DFT results

| crystal | symmetry | system | method | min. optical phonon freq. at Γ (imag. as negative) [cm-1] |
|---|---|---|---|---|
| Ga3InAs4 | Pmm2 | +1% biaxial strain in the (010) plane, other dimensions held | GFN1-xTB (tight binding) | 40.93 |